Q: What does RPBE//r²SCAN+rVV10 give for the etch step *WBr3 + *Br → WBr4(g) (the W is an adatom, and takes Br from the terrace) on W(110) with 3.5×10¹⁴ Br/cm² on its terrace (1.13 nm² cell) (remark: not checked against measurements; the initial surface has a lower form; the open-shell product is less sure; the products lie above the transition state; the saddle covers only part of the step; the saddle may be that of another motion)?
A: The effective barrier including desorption, defined as the largest rise from any state to a later state is 3.96 eV.

Task: estimate the HSE06-D3(BJ)//r²SCAN+rVV10 result for the ligand transfer F* + SiBr4 → Br* + SiFBr3, which hands Br to the added Al atom (originally bonded to 5 F) on α-AlF₃(011̄2) carrying one AlF₃ adspecies (1.92 nm² cell) (remark: r2SCAN+rVV10 missed its lab check on barriers; a higher saddle may lie on the way; a lower path may exist; the barrier may be largely the molecule's release from another site).
Answer: ΔE‡ relative to the adsorbed state 1.41 eV, ΔETS (relative to the separated reactants) 0.65 eV, reverse activation energy from the adsorbed products 1.12 eV and effective barrier including desorption, defined as the largest rise from any state to a later state 1.41 eV

Q: What does r2SCAN give for an O vacancy with added 2 H near the interface of amorphous Al2O3 on β-Ga2O3(-201) (1.1 Å into the amorphous Al2O3 from interface 1) (remark: one site in one model; the passivant doesn't stay bonded at the defect; a nearby site is lower; a lower state of another sort isn't counted; includes a wider rearrangement of the stack; its depth differs with its charge; the same calculation in HSE06 missed its lab check)?
A: The thermodynamic transition level ε(+4/+2) relative to the β-Ga₂O₃ VBM is 0.97 eV.

Task: estimate the LAK on r²SCAN geometries result for an O atom (bonded to 3 In at 2.07 to 2.17 Å) in amorphous In2O3 (defect-free, quenched sample 1) (remark: such values missed their lab check; a learned potential made the glass).
Answer: ¹⁷O quadrupolar coupling constant C_Q 5.55 MHz

Task: estimate the ωB97M(2)//PBE0-D3(BJ) result for the gas-phase reaction Ta(NtBu)(NMe2)3 + H2O → Ta(NtBu)(NMe2)2(OH) + HNMe2 (remark: not checked against measurements; the reactants first form a complex; the barrier from the reactants' complex may be much higher).
Answer: enthalpy of activation, ΔH‡, at T = 298 K for a single step, with separated reactants as the zero of enthalpy -10.1 kJ/mol

Q: What does ωB97M-V//ωB97X-D3(BJ) give for gaseous TaCl3(OiPr) (name: trichloro(isopropoxo)tantalum)?
A: The energy change on structural relaxation of the cation after vertical ionization is -0.86 eV.

Q: What does PBE0-D3(BJ) on r²SCAN+rVV10 geometries give for one HCl molecule in p-OSG (SiCOH) with 2 CH3 per 3 Si (cell composition Si₂₇C₁₈O₄₅H₅₄) (at one cell's lowest site, centred 2.9 Å from the nearest atom of the undisturbed glass, closest contact H to O 1.89 Å) (remark: not checked against measurements; the glass is a bond-switching model)?
A: The insertion energy (from the gas phase, negative when bound) is -0.39 eV.

Q: What does LC-ωPBE-D3(BJ)/SMD//B3LYP-D4 give for the wet-etch step in which aqueous F⁻ together with NH₄⁺ breaks the Si-O bond of Si(OSiH₃)₂F-OSiH₃ (cluster model for SiO₂) (3 further explicit waters, etchant at 1 mol/L, its parts already together, associative path) (remark: this method missed its lab check)?
A: The activation free energy at 25 °C (largest rise from the reactants or any earlier minimum) is 71.1 kJ/mol and the decadic logarithm of the Eyring–Polanyi rate per bond in s⁻¹ at 25 °C with the pre-formed etchant complex at 1 mol dm⁻³ is 0.3.

Task: estimate the ωB97M-V//r²SCAN+rVV10 result for the etch step *TiBr + HBr(g) → *TiBr-Br + H (on 1 O) (HBr splitting its H-Br bond; once the site has reacted with 1 HBr) on pristine rutile TiO₂(110) (1.15 nm² cell) (remark: not checked against measurements; a barrierless path may exist; a higher saddle may lie on the way; a lower path may exist; sensitive to the slab's thickness; the saddle covers only a later part of the step).
Answer: ΔE‡ relative to the adsorbed state 0.32 eV, ΔETS (relative to the separated reactants) -0.04 eV and effective activation energy Ea,eff (largest uphill climb from any state to a later one) 0.32 eV

Q: What does r²SCAN ΔSCF on r²SCAN+rVV10 geometries give for a surface Ni atom (bonded to 6 Al and 4 Ni; 0.2 Å below the surface's top heavy atom; one of 8 alike) of bare NiAl(110) (remark: its lab check passed, but had no case like this)?
A: The nickel 2p3/2 electron binding energy below the Fermi level after calibration against a single experimental peak is 852.50 eV, the ΔBE(Ni 2p3/2) vs. the substrate peak is -0.38 eV, the initial-state contribution to the Ni 2p3/2 core-level shift relative to the substrate peak is -0.31 eV and the Ni 2p3/2 final-state shift vs. the substrate line is -0.07 eV.

Q: What does r²SCAN + T-matrix and Boltzmann transport give for the Er_Si defect in zincblende Ge₀.₅Si₀.₅ (ordered model, charge +1, Er relaxed off the site, no free-carrier scattering, 1e20 defects/cm³) (remark: this method missed its lab check on dopants that give free carriers; rough, as its electronic state depends on the k-points; the real, disordered material conducts heat much less well; sensitive to a small gap between the defect's levels)?
A: The mean phonon-defect scattering rate at 0.5 THz (mass perturbation only) is 0.038 ns⁻¹, the mean phonon-defect scattering rate at 1 THz (mass perturbation only) is 0.80 ns⁻¹, the mean phonon-defect scattering rate at 1.5 THz (mass perturbation only) is 7.6 ns⁻¹, the mean phonon-defect scattering rate at 2 THz (mass perturbation only) is 92 ns⁻¹, the mean phonon-defect scattering rate at 3 THz (mass perturbation only) is 56 ns⁻¹ and the mean phonon-defect scattering rate at 4 THz (mass perturbation only) is 34 ns⁻¹.

Q: What does PBEsol on r²SCAN geometries give for the mean line of the regular Hf atoms 3 to 5.5 Å from the metal in the monoclinic HfO2(010) in a stack of W(110)/m-HfO₂(010)/W(110) (+5.6 O/nm²) (remark: one small model of the interface; the frozen core made Hf's shifts 21% too large in test molecules)?
A: The σ(ΔEB) over atoms for Hf 4f (initial state) is 0.23 eV.

Q: What does PBE0-D3(BJ)//ωB97X-D3(BJ) give for dissociative electron attachment to gas-phase SnHBr yielding Br⁻ and SnH (remark: not checked against measurements)?
A: The thermochemical onset at 0 K is 0.08 eV.

Q: What does r2SCAN give for the Al_Zn-Fᵢ complex in InGaZnO₄ [P2/m] (Ga and Zn ordered in rows, charge 0)?
A: The Bader charge on a single O atom at 1.8 Å from the defect centre is -1.42 e, the Bader charge on a single O atom at 1.9 Å from the defect centre is -1.42 e, the Bader charge on a single O atom at 2.1 Å from the defect centre is -1.39 e, the Bader charge on a single O atom at 2.4 Å from the defect centre is -1.35 e, the Bader charge on a single Zn atom at 2.6 Å from the defect centre is 1.38 e and the Bader charge on a single Ga atom at 2.7 Å from the defect centre is 1.95 e.

Q: What does PBEsol on rescaled r²SCAN geometries give for a free-standing 3.09 nm thick (10-10) film of Os [P63/mmc] (26 atomic layers, both faces Os-terminated and cut 0.79 Å above the next layer, 300 K, current along [1-210]) (remark: not checked against measurements; functionals differ widely on its moments)?
A: The width-normalized ballistic conductance is 44.7 G₀/nm, the Sharvin conductance per unit area is 1.13 ×10¹⁵ S/m², the ballistic conductance per area normalized to the bulk value is 0.948 and the CRTA conductivity divided by the bulk value at identical τ is 0.799.

Q: What does transition-state theory on r²SCAN+rVV10 give for bis(ethylbenzene)molybdenum adsorbed on a full inhibitor layer of butanethiol (bound by BuSH → C4H9S* + ½ H2; 5.6 per nm²) on bare TiN(100) (1.78 nm² cell) (remark: not checked against measurements; a structure isn't fully relaxed; its electronic state is in doubt; the reference layer relaxed to a lower form; with estimated vibrations)?
A: The log10(k_des/s⁻¹) for molecular desorption at 150 °C is 12.7.